{"formula": "2H-SiC", "sg": "P63mc", "case": "started as wurtzite", "xc": "GGA-PBEsol", "energy relative to the R3m structure [meV/atom]": 2.87}